Computed values

## GeWS2Se2 in No. 12
HLE17 results
density of states within about 0.2 eV of the Fermi level: 0.386 states/eV per atom

## Mn3Ir4Ga in No. 47, -2.4% (001) biaxial strain, out-of-plane dimension fixed
PBEsol results
remark: doubtful
density of states within about 0.2 eV of the Fermi level: 0.576 states/eV per atom
spin polarisation near the Fermi level: 0.77 %
largest spin moment on one atom: 2.724 μB
energy relative to the unstrained cell: 30.32 meV/atom
mean in-plane stress, positive in tension: -16.35 GPa

## TiTaRe4 in F-43m
SOGGA results
density of states within about 0.2 eV of the Fermi level: 1.243 states/eV per atom

## Ti2TaS2Se4 in No. 156
HSE06+D3(BJ) results
density of states within about 0.2 eV of the Fermi level: 0.200 states/eV per atom